- SrCaNi4Sn2 (space group P-6m2, hexagonal), Sb_Sn, site fraction 1/8: BEEF-vdW density of states within about 0.4 eV of the Fermi energy 0.646 states/eV per atom
- Mg3SnSe4(100) (space group I-42m, tetragonal), 12.3 Å slab: r2SCAN+D3(BJ) surface energy per unit area 0.9 J m⁻²
- Rh2AgZn3(010) (space group Cmmm, orthorhombic), 6.3 Å slab: HSE06 hybrid DFT workfunction 4.7 eV
- InAl5N3P3 (space group P3m1, trigonal): r2SCAN meta-GGA lattice constant a 3.541 Å, c-axis length 17.26 Å
- Hf2TiS4Se2 (space group P-3m1), Cl substituting for S (next to 3 Ti), 25% Cl: r2SCAN meta-GGA theoretical E_LUMO − E_HOMO 0.000 eV
- SrHfO3 (space group R-3, rhombohedral), neutral V_Sr, 30-atom host supercell: r2SCAN meta-GGA average displacement of first-nearest-neighbor atoms away from the defect site 0.189 Å, max. displacement of host atoms 0.292 Å
- Hf3Pd4 (space group R-3, rhombohedral), neutral Hf_Pd (14-fold site), 28-atom host supercell: PBEsol+DMFT max. long-lived d moment (PM state) 0.022 μB, largest unscreened (instantaneous) d-shell local moment 0.832 μB
- KNa2YCl6 (space group R3): r2SCAN meta-GGA formation enthalpy -2.3 eV/atom
- CoNiAl6 (space group P-6m2, hexagonal), Pt_Ni, site fraction 1/4: vdW-DF (remark: doubtful: it includes the strain energy of another functional's geometry) substitution energy E_sub -0.7 eV
- MgLaPd2Ge2, (10-10) film, about 8 Å thick (on the ordered crystal's own axes), with Ni for the outermost Pd: HISS+SOC workfunction 3.8 eV
- HgZnSe2(110) (space group I-42d, tetragonal), 6.3 Å slab: DFT (PBEsol) E_vac − E_CBM 4.3 eV
- Ti8C5 (space group R-3m, rhombohedral), Cl_C (site 2 of 3), site fraction 1/10: MS-PBEl density of states within about 0.4 eV of the Fermi energy 0.468 states/eV per atom
- Mg2Cd3Se2Te3(100) (space group Imm2, orthorhombic), 8.9 Å slab: r2SCAN+rVV10 (remark: doubtful: the cells may differ in a second way, such as a distortion that only some of them made, so their differences needn't come from the stated change) theoretical direct gap Eg,dir 1.963 eV
- NaBeP(11-20) (space group P63/mmc, hexagonal), 9.2 Å slab: HSE06 hybrid DFT theoretical electronic band gap 2.4 eV
- Mg2RhIn3 (space group Pmma, orthorhombic), neutral Mg_i, 24-atom simulation cell, with respect to the elemental phases: DFT (PBEsol) formation energy E_f 1.4 eV
- Pt5Cu3 (space group R-3m): r2SCAN+SOC density of states within about 0.4 eV of the Fermi energy 0.694 states/eV per atom